Computed values

* Mg8Ag6AlGa [I4/mmm]: MS1 (remark: doubtful: it includes the strain energy of another functional's geometry) mixing energy relative to Mg4Ag3Ga and Mg4Ag3Al in the P4/mmm structure 1.114 meV atom⁻¹